Simulation summary

In₃PAsSb (P3m1) by PET-OMat-S (machine-learned potential) => elastic constant C44 19.03 GPa
TaRuCoTi (P4mm) by PET-OMat-S (machine-learned potential) => elastic constant C44 78.67 GPa, Poisson's ratio (Voigt–Reuss–Hill average) 0.335, polycrystalline longitudinal sound velocity 5.234 km/s, aggregate shear-wave velocity VS 2.610 km/s, Debye temperature ΘD from the average sound velocity 356.3 K
face-centered cubic Au by r²SCAN+rVV10 => elastic constant C44 31.39 GPa; vs experimental value: C44 = 42.1 GPa (cubic, single crystal)
Ba4Bi2O (I4/mmm) by PET-OMat-S+D3(BJ) (machine-learned potential) => elastic constant C44 15.91 GPa
ScInN2 (P4/mmm) by PET-OMat-S (machine-learned potential) => elastic constant C44 121.2 GPa, Poisson's ratio (Voigt–Reuss–Hill average) 0.240, polycrystalline longitudinal sound velocity 7.173 km/s, aggregate shear-wave velocity VS 4.193 km/s, Debye temperature ΘD from the average sound velocity 599.3 K
Pb3CGe2 (P3m1) by PET-OMat-S (machine-learned potential) => elastic constant C44 17.65 GPa, Poisson's ratio (Voigt–Reuss–Hill average) 0.323, polycrystalline longitudinal sound velocity 2.932 km/s, aggregate shear-wave velocity VS 1.499 km/s, Debye temperature ΘD from the average sound velocity 163.4 K
Li₂AgBi (Fm3̄m) by PBE => elastic constant C44 32.32 GPa, Poisson's ratio (Voigt–Reuss–Hill average) 0.378
YSi2 (P6/mmm), on the lattice of YGa2 by PET-MAD-S 1.6 (machine-learned potential) => elastic constant C44 21.72 GPa, Poisson's ratio (Voigt–Reuss–Hill average) 0.399
Hf₃V₂CN₄ (R3̄m) by PET-OMat-S (machine-learned potential) => elastic constant C44 143.3 GPa, Poisson's ratio (Voigt–Reuss–Hill average) 0.261, polycrystalline longitudinal sound velocity 6.206 km/s, aggregate shear-wave velocity VS 3.531 km/s, Debye temperature ΘD from the average sound velocity 530.7 K
Be₂Zn₃S₃Se₂ (R3m) by MACE-MPA-0+D3(BJ) (machine-learned potential) => elastic constant C44 29.14 GPa
KTlCl₂ (P3̄m1) by PET-MAD-S 1.6 (machine-learned potential) => elastic constant C44 12.71 GPa, Poisson's ratio (Voigt–Reuss–Hill average) 0.286, polycrystalline longitudinal sound velocity 2.829 km/s, aggregate shear-wave velocity VS 1.548 km/s, Debye temperature ΘD from the average sound velocity 161.4 K
Ba₃Hf₂Te₇ (I4/mmm) by PET-MAD-S 1.6 (machine-learned potential) => elastic constant C44 9.61 GPa
Ba₂Sb (I4/mmm) by PET-OMAD-S (machine-learned potential) => elastic constant C44 11.27 GPa, Poisson's ratio (Voigt–Reuss–Hill average) 0.253, polycrystalline longitudinal sound velocity 2.871 km/s, aggregate shear-wave velocity VS 1.651 km/s, Debye temperature ΘD from the average sound velocity 158.0 K
HgS (P6₃mc), relaxed from P63mc polymorph 1 by r2SCAN => elastic constant C44 12.29 GPa, Poisson's ratio (Voigt–Reuss–Hill average) 0.384, polycrystalline longitudinal sound velocity 3.231 km/s, aggregate shear-wave velocity VS 1.403 km/s, Debye temperature ΘD from the average sound velocity 158.8 K; vs experimental value: HgS (cinnabar, P3121): longitudinal speed of sound = 2.4 km/s, transverse speed of sound = 1.27 km/s; HgS (phase not stated): Debye temperature = 152 K (calorimetric, extrapolated to 0 K)
InGaSSe (R3m) by MACE-MPA-0+D3(BJ) (machine-learned potential) => elastic constant C44 8.30 GPa, Poisson's ratio (Voigt–Reuss–Hill average) 0.240
Mn₂CoAuSb₂ (R3m) by PET-OMat-S (machine-learned potential) => elastic constant C44 38.79 GPa
scacchite (MnCl2) (R-3m) by rev-vdW-DF2 (remark: not the ground state) => elastic constant C44 5.83 GPa, largest atomic spin magnetic moment 4.435 μ_B, Poisson's ratio (Voigt–Reuss–Hill average) 0.288
SrCa2F6 (I4/mmm) by PET-MAD-S 1.6 (machine-learned potential) => elastic constant C44 34.08 GPa, Poisson's ratio (Voigt–Reuss–Hill average) 0.286, polycrystalline longitudinal sound velocity 6.122 km/s, aggregate shear-wave velocity VS 3.351 km/s, Debye temperature ΘD from the average sound velocity 457.3 K
Ta₃WC₄ (R3̄m) by PET-MAD-S 1.6 (machine-learned potential) => elastic constant C44 214.1 GPa, Poisson's ratio (Voigt–Reuss–Hill average) 0.275, polycrystalline longitudinal sound velocity 5.667 km/s, aggregate shear-wave velocity VS 3.155 km/s, Debye temperature ΘD from the average sound velocity 471.8 K
PtNiSi4 (R-3m) by PET-OMat-S (machine-learned potential) => elastic constant C44 19.25 GPa, Poisson's ratio (Voigt–Reuss–Hill average) 0.431, polycrystalline longitudinal sound velocity 4.902 km/s, aggregate shear-wave velocity VS 1.710 km/s, Debye temperature ΘD from the average sound velocity 235.0 K
TaNbV2O10 (P4) by PET-OMAD-S (machine-learned potential) => elastic constant C44 37.08 GPa, Poisson's ratio (Voigt–Reuss–Hill average) 0.267, polycrystalline longitudinal sound velocity 5.567 km/s, aggregate shear-wave velocity VS 3.141 km/s, Debye temperature ΘD from the average sound velocity 439.6 K
InAlSb₂ (P4̄m2) by MACE-MPA-0+D3(BJ) (machine-learned potential) => elastic constant C44 28.59 GPa, Poisson's ratio (Voigt–Reuss–Hill average) 0.326, empirically predicted hardness HV 3.073 GPa, polycrystalline longitudinal sound velocity 3.946 km/s, aggregate shear-wave velocity VS 2.006 km/s, Debye temperature ΘD from the average sound velocity 211.6 K
Pd4Al3Sn (R3) by PET-MAD-S 1.6 (machine-learned potential) => elastic constant C44 51.90 GPa, Poisson's ratio (Voigt–Reuss–Hill average) 0.325, polycrystalline longitudinal sound velocity 5.016 km/s, aggregate shear-wave velocity VS 2.552 km/s, Debye temperature ΘD from the average sound velocity 342.1 K
Hf₃NbFe₈ (P3m1) by PET-OMat-S (machine-learned potential) => elastic constant C44 56.84 GPa, Poisson's ratio (Voigt–Reuss–Hill average) 0.262, polycrystalline longitudinal sound velocity 4.248 km/s, aggregate shear-wave velocity VS 2.413 km/s, Debye temperature ΘD from the average sound velocity 333.7 K